First-principles data

When Ga4Sc3Si2 (space group P-62m, no. 189) is calculated with DFT-r2SCAN, the electronic density of states near the Fermi level (within about 0.2 eV) is 0.383 states/eV per atom.
We ran DFT-r2SCAN on Pd2B (space group Pnnm) (-3.6% biaxial strain in the (100) plane) and found that its electronic density of states near the Fermi level (within about 0.2 eV) is 0.250 states/eV per atom, its strain energy E_s is 18.10 meV atom⁻¹ and its mean in-plane stress σ_∥ (positive = tensile) is -6.626 GPa.
When As2BaCu (space group Cmcm, no. 63) (-1.5% (001) biaxial strain) is calculated with DFT (LDA), the electronic density of states near the Fermi level (within about 0.2 eV) is 0.350 states/eV per atom.
When AgHfTi (space group P4/nmm, no. 129) is calculated with mBEEF, the electronic density of states near the Fermi level (within about 0.2 eV) is 0.655 states/eV per atom.
We ran MS2 on C2CrMoTaV (space group P4mm, no. 99) (+2% strain applied along the [110] axis) and found that its electronic density of states near the Fermi level (within about 0.2 eV) is 0.508 states/eV per atom.
We ran DFT-HSE06 on MoAl2 (space group P2/m) and found that its electronic density of states near the Fermi level (within about 0.2 eV) is 0.549 states/eV per atom.
When TiRh3 (space group Pm-3m) (+1.5% uniaxial strain along [111]) is calculated with DFT-r2SCAN, the electronic density of states near the Fermi level (within about 0.2 eV) is 0.865 states/eV per atom, the average electron speed at the Fermi level is 4.263 10⁵ m/s, the strain energy E_s is 4.226 meV atom⁻¹ and the uniaxial stress (+ tensile, − compressive) is 6.347 GPa.
We ran r²SCAN+rVV10 on Cu3NiZr4 (space group P4/mmm, no. 123) and found that its electronic density of states near the Fermi level (within about 0.2 eV) is 1.199 states/eV per atom.